ωB97X-D3(BJ) run on the gas-phase silylation TaCl5 + Si2Cl6 → Ta(SiCl3)Cl4 + SiCl4 finished: reaction entropy change ΔS at 298 K and a pressure of 1 bar = -3.1 J/(mol K), zero-point energy correction to the reaction enthalpy = 0.7 kJ mol⁻¹
HSE06 + Boltzmann transport with a constant mean free path run on CdNi3N [Pm-3m, #221], r²SCAN geometry (remark: the same calculation in r2SCAN missed its lab check; the mean Hall coefficient's sign depends on the scattering that is assumed) finished: apparent Hall density at T = 295 K based on the magnitude of the average RH = 5.15 ×10²² cm⁻³, Hall mobility per nanometre of carrier mean free path (T = 295 K) = 0.958 cm²/Vs
r2SCAN+rVV10 run on C2H4 adsorbed on fluorinated α-Al2O3(0001), with 15.3 bridging F per nm², coverage 0.73 per nm², intact finished: closest nonbonded contact between adsorbate C and surface Al = 3.78 angstrom, largest C-H bond length change upon adsorption = 0.001 angstrom, largest change in C-C bond length on adsorption = 0.000 angstrom
TASK run on O-vacancy defect near the interface of an amorphous Al2O3 film on amorphous SiO2, interface 2, depth 1.4 Å into a-SiO2, CN(Al) = 1, CN(Si) = 1 (remark: one site in one model; shallow levels aren't counted) finished: most stable defect charge state with the Fermi energy at the amorphous Al2O3 valence-band edge = 2 e, equilibrium charge state at EF = EC in a-Al2O3 = 0.00 e
rev-vdW-DF2 run on S-on-W substitutional defect in suspended monolayer 2H-WS2 subjected to 2% equibiaxial tension (remark: such values missed their lab check) finished: (0/+) level relative to the valence band maximum = -0.22 eV, (0/+) level's depth below the conduction band minimum = 1.67 eV, absolute (+1/0) transition level (vacuum level = 0) = -6.08 eV, (-/0) level relative to the valence band maximum = 1.32 eV, (-/0) level's depth below the conduction band minimum = 0.13 eV, absolute (0/-1) transition level (vacuum level = 0) = -4.54 eV
r2SCAN + one-dimensional multiphonon theory with HSE06 coupling run on diamond cubic Si [Fd-3m], interstitial Ge, net spin 0 μB at charge +2 and 1 μB at charge +1 (remark: one charge is never the lowest (negative U); other routes probably dominate; such values missed their lab check badly, and real capture can be far faster) finished: direct nonradiative multiphonon hole capture cross section at T = 300 K, initial charge state +1 = 1.7e-18 cm²
ωB97X-D3(BJ) run on gaseous SiMe2(OMe)2, name: dimethoxydimethylsilane finished: Hirshfeld atomic charge of Si = 0.47 e, Hirshfeld fragment charge per coordinated methyl group = -0.08 e, Hirshfeld partial charge of each methoxide ligand = -0.16 e
ωB97M-V//ωB97X-D3(BJ) run on gaseous MnO, name: manganese monoxide (remark: spin-contaminated) finished: cation relaxation energy (E_relaxed − E_neutral geometry) = -0.16 eV
rev-vdW-DF2//r2SCAN+rVV10 run on bare Cu(111) surface, reaction RuO4 → RuO4* (between the inhibitors) at a full inhibitor layer of butanoic acid (bound by nPrCOOH → C4H7O2* + ½ H2; 6.1 per nm²), less one molecule per cell,, in-plane cell area 1.48 nm² (remark: not checked against measurements; the adsorbed precursor is ionized, so this holds only at about one per cell; the inhibitors move aside, over an unknown barrier; the top may be a constrained point on the way into the layer) finished: activation barrier from the adsorbed state = 0.29 eV
r²SCAN run on amorphous indium-zinc oxide (1:1 In:Zn), O atom (bonded to 2 In and 2 Zn at 1.92 to 2.44 Å), sample 2, generated by quenching, no defect introduced (remark: such values missed their lab check; a learned potential made the glass) finished: C_Q(¹⁷O) = -1.22 MHz, quadrupolar asymmetry = 0.60
ωB97X-D3(BJ) run on the gas-phase ligand exchange CoCp2 + AlCl3 → CoCpCl + AlCpCl2 (remark: spin-contaminated) finished: transition-state entropy at 298 K and 1 bar (relative to the separated reactants, doublet path, step 1 of 2) = -178.8 J/(mol K), zero-point contribution to the transition-state enthalpy (relative to the separated reactants, doublet path, step 1 of 2) = 5.2 kJ/mol
r²SCAN run on Rh [Fm-3m], Rh migration by the vacancy mechanism, path: a nearest-neighbour hop (remark: the same calculation in PBEsol missed its lab check) finished: activation volume for migration (positive when the barrier increases with pressure) = 3.0 Å³, lowest slope of migration energy vs. tensile biaxial strain in the (111) plane among hop orientations = -92 meV/%, maximum ∂Em/∂ε_biax over orientations, (111) plane, tensile strain positive = -61 meV/%, (∂Em/∂ε)_min over orientations, uniaxial stress along [100], tension positive = -130 meV/%, maximum strain derivative of the migration barrier over orientations, uniaxial stress along [100] (tensile strain positive) = 34 meV/%
rev-vdW-DF2 run on C2H5/γ-TiAl(110) (Al-terminated), slab cell with a surface area of 1.37 nm² (remark: the surface itself rearranges; may be far too high, as forms that rebuild the surface were set aside) finished: WF at 8.8 per nm² = 4.03 eV, q_Bader per adsorbate (average, 8.8 nm⁻²) = -0.78 e
r2SCAN on r2SCAN+rVV10 geometries run on free-standing Hf0.5Zr0.5O2 slab (parent phase: polar orthorhombic Pca21, orientation: (101), cation layers: 6), Ps along c, interleaved Hf and Zr atomic layers, H⁺(ads) on the negative surface and OH⁻(ads) on the positive, 1 each per 37 Å² cell (remark: not checked against measurements; sensitive to the arrangement of H) finished: vacuum level on the side the polarization points toward minus that on the opposite side = 0.04 eV
HSE run on zinc-blende Si0.5Ge0.5, gold interstitial defect (Au_i), ordered phase of the alloy, lowest-energy point on the hopping path (remark: a rival form or path lies close; not checked against measurements) finished: relaxation volume at charge -1, Fermi level at the top of the valence band = 18.5 Å³, relaxation volume ΔV_rel of the -1 charge state, Fermi energy at the conduction band edge = 21.4 Å³
transition-state theory on ωB97M-V//r2SCAN+rVV10 run on amorphous SiO2 film surface with an areal OH density of 4.1/nm², H2 adsorbed on a full inhibitor layer of pivalic acid (bound by tBuCOOH + OH* → C5H9O2* + H2O; 2.8 per nm²), in-plane cell area 1.45 nm² (remark: r2SCAN+rVV10 missed its lab check on layers' densities and losses; one patch of a glass that a learned potential made; the slab has a lower form) finished: Arrhenius parameter Ea of molecular desorption at 250 °C = 0.04 eV, log10 of the molecular desorption rate constant in s⁻¹ at 150 °C = 12.2, log10 of the molecular desorption rate constant in s⁻¹ at 250 °C = 12.3, log10 of the molecular desorption rate constant in s⁻¹ at 350 °C = 12.4, log10 of the molecular desorption rate constant in s⁻¹ at 450 °C = 12.4
r2SCAN-D4//ωB97X-D3(BJ) run on dissociative electron attachment to gas-phase PH2(SH) yielding PH(SH)⁻ + H (remark: not checked against measurements) finished: reaction threshold energy from thermochemistry at 0 K = 1.84 eV
scalar-relativistic PBE0 run on an isolated pair of neutral Ge and Re atoms, lowest electronic state found, relative to the separate atoms (remark: not checked against measurements; lacks spin-orbit coupling, which matters here) finished: interaction energy at a separation of 1.6 Å = 9.845 eV, interaction energy at a separation of 1.8 Å = 1.411 eV, interaction energy at a separation of 2 Å = -1.891 eV, interaction energy at a separation of 2.2 Å = -2.844 eV
r2SCAN ΔSCF on r2SCAN+rVV10 geometries run on pristine Mo(110), C atom (bonded to 3 H and O; one of 4 alike) of intact adsorbed Hf(OMe)4, adsorbed at an areal density of 0.89/nm² (remark: its lab check passed, but had no case like this) finished: BE(C 1s) relative to the Fermi edge with single-line experimental calibration = 286.11 eV
transition-state theory on rev-vdW-DF2//r2SCAN+rVV10 run on NH2/NH3-terminated AlN(0001), with NH2 on 3/4 and NH3 on 1/4 of the topmost Al atoms, reaction N-H* + MoO2Br2 → N-MoO2Br* + HBr, supercell area 1.00 nm², p_gas = 10 Pa (remark: this method missed its lab check on sticking probabilities; includes a surface proton's move; the adsorbed by-product has given its proton to another atom; the polar slab has an unscreened field) finished: log10 of net reaction events per site per second at 150 °C, disregarding competing reactions = -0.9, log10 of net reaction events per site per second at 250 °C, disregarding competing reactions = -0.8, log10 of net reaction events per site per second at 350 °C, disregarding competing reactions = -0.8, log10 of net reaction events per site per second at 450 °C, disregarding competing reactions = -0.9
r²SCAN run on vacancy-compensated Gd-doped Pca2₁ Hf0.5Zr0.5O2, Gd on 6.25% of cation sites and vacancies on 1.56% of O sites, coherent with the (111) plane of the polar phase at 0% biaxial strain, in its own most stable orientation, one SQS supercell (Hf15Zr15Gd2O63) (remark: not checked against measurements) finished: shortest pseudocubic lattice parameter = 5.074 angstrom, second-longest pseudocubic lattice parameter = 5.116 angstrom, long-axis lattice parameter of the pseudocubic cell = 5.278 angstrom
LAK run on LaCuSb2 [P4/nmm], r2SCAN structure (remark: without dispersion, so weakly bound layers or chains may lie too far apart) finished: ballistic conductance per unit area across the (001) plane = 0.105 ×10¹⁵ S/m², ballistic conductance per unit area across the (100) plane = 0.446 ×10¹⁵ S/m², ballistic conductance per unit area across the (110) plane = 0.387 ×10¹⁵ S/m², ballistic conductance per unit area across the (101) plane = 0.415 ×10¹⁵ S/m², ballistic conductance per unit area across the (111) plane = 0.373 ×10¹⁵ S/m²
LDA run on CuInP2S6-type monolayer of CuInP2S6 in its polar form, the polar form is taken with its dipole pointing up, in an applied vertical field D/ε0, positive upward, atoms held fixed, steps are vacuum above minus below, without the applied field's own drop (remark: not checked against measurements) finished: dipole potential step at E_ext = -2 V/nm = -637.5 mV, dipole potential step at E_ext = -1 V/nm = -120.0 mV, dipole potential step at E_ext = -0.4 V/nm = 190.5 mV, dipole potential step at E_ext = 0 V/nm = 397.4 mV, dipole potential step at E_ext = 0.4 V/nm = 604.3 mV, dipole potential step at E_ext = 1 V/nm = 914.6 mV
HSE06+rVV10 on r2SCAN+rVV10 geometries run on one Zn atom on free-standing monolayer 1H-WS2 with one S vacancy in the upper face (remark: the same calculation in r2SCAN+rVV10 missed its lab check) finished: binding energy at the most stable site, relative to the free atom (positive = bound) = 0.77 eV, relative energy of the permeation transition state (reference: isolated atom) = 5.08 eV, most favorable site energy, adatom on the perfect sheet as reference = -0.57 eV, energy relative to an adatom on the pristine sheet at the transition state for passing through = 5.27 eV
HSE run on thallium [Fm-3m, #225], r²SCAN geometry (remark: the lattice has imaginary phonons at 295 K in one or more functionals) finished: ballistic conductance per unit area across the (001) plane = 0.925 ×10¹⁵ S/m², ballistic conductance per unit area across the (110) plane = 0.893 ×10¹⁵ S/m², ballistic conductance per unit area across the (111) plane = 0.945 ×10¹⁵ S/m²
PBE0-D3(BJ)//ωB97X-D3(BJ) run on gas-phase dissociative ionization e⁻ + MoO(OMe)2 → Mo(OMe)2 + O⁺ + 2 e⁻ (remark: not checked against measurements; a ground state's spin is unsure) finished: reaction threshold energy from thermochemistry at 0 K = 20.57 eV
optB88-vdW//r2SCAN+rVV10 run on amorphous HfO2 with 6.7 OH per nm², reaction O-H* + Hf(NMe2)4 → O-Hf(NMe2)3* + HNMe2 (Hf(NMe2)4 = tetrakis(dimethylamido)hafnium) at a full inhibitor layer of bis(dimethylamino)dimethylsilane (bound by SiMe2(NMe2)2 + H* → SiC4H12N* + C2H7N; 1.7 per nm²), 1.19 nm² cell (remark: not checked against measurements; includes a rearrangement of the surface; one patch of a glass that a learned potential made; the top may be a constrained point on the way into the layer) finished: transition-state energy referenced to the reactants at infinite separation = -0.04 eV, ΔE‡ shift of the TS level by the inhibitor (inhibited − uninhibited, best site on each) = 1.97 eV
r2SCAN+rVV10 run on Ba-alloyed SrTiO3 perovskite with 1 Ba on the Sr sublattice per 4 formula units, (111) film at -2% biaxial strain, space group Pm, pseudocubic axes a ≤ b ≤ c (remark: this method missed its lab check; functionals disagree on how polar it is; for one orientation of the dopants; the cell is polar, so this may be a frozen ferroelectric's response; r2SCAN+rVV10 missed a lab check of how strain shifts anatase's soft mode; omits the quantum motion that keeps real SrTiO3 non-polar) finished: soft-mode frequency along the a axis = 67 cm^-1, soft-mode frequency ωs in the b direction = 67 cm^-1, polar soft-mode frequency ωSM along c = 67 cm^-1, soft-mode fraction of the ionic dielectric constant along a = 0.49, proportion of the ionic dielectric response along b arising from the soft phonon = 0.48, c-axis soft-mode contribution normalized to the c-axis ionic dielectric constant = 0.48
r²SCAN run on amorphous indium gallium zinc oxide with an atomic ratio of In:Ga:Zn = 4:2:3, Zn atom (bonded to 5 O at 1.92 to 2.25 Å), sample 6, generated by quenching, no defect introduced (remark: such values missed their lab check; a learned potential made the glass) finished: electric quadrupole interaction constant C_Q(⁶⁷Zn) = -16.7 MHz, quadrupolar asymmetry = 0.66
r²SCAN run on gallium arsenide [F-43m, #216], compression ∥ [100], all other σij = 0 finished: transverse strain along [010] at 12% compressive strain = 4.4 %, transverse strain along [010] at 14% compressive strain = 5.3 %, transverse strain along [010] at 16% compressive strain = 6.2 %, transverse strain along [010] at 18% compressive strain = 7.1 %, transverse strain along [010] at 20% compressive strain = 8.1 %, transverse strain along [010] at 22% compressive strain = 9.1 %
B2GP-PLYP-D3(BJ)//ωB97X-D3(BJ) run on gas-phase dissociative electron attachment e⁻ + Hf(NMe2)3(OH) → Hf(NMe2)2(OH)⁻ + NMe2 (remark: not checked against measurements) finished: reaction threshold energy from thermochemistry at 0 K = 3.87 eV
CCSD(T)//ωB97X-D3(BJ) run on gas-phase dissociative electron attachment e⁻ + ZrEtCl → ZrEt⁻ + Cl (remark: not checked against measurements; a ground state's spin is unsure) finished: reaction threshold energy from thermochemistry at 0 K = 4.53 eV